TlIn5S7 (thallium indium sulfide) (P2_1/m, #11), (001) facet; r²SCAN+rVV10; surface energy: 0.4 J/m2